DFT results

PBE run on Hf3Se5Te, 2D slab, uniaxial Δa/a0 = +1.6% at fixed transverse dimensions, with a the shortest lattice vector finished: E(ε) − E(0) = 2.077 meV/atom, 2D uniaxial stress σ (positive in tension) = 1.013 N/m
r2SCAN run on hcp Ir, (0001) in-plane biaxial strain of +2%, no out-of-plane cell relaxation (remark: doubtful) finished: average band velocity magnitude at EF = 4.901 10⁵ m/s